1. Al5GaP6 in #157: r²SCAN unit-cell parameter a 6.683 Å, c lattice constant 6.346 Å
2. ZnMnBaF6 in #149, neutral Xe_i center, 27-atom supercell, elemental reference states: r²SCAN E_form 2.2 eV